[r2SCAN] BaPd2Al2 (P4/nmm): volume = 21.6 Å³/atom
[r2SCAN] silver scandium telluride (AgScTe2) (R-3m): volume = 26.9 Å³/atom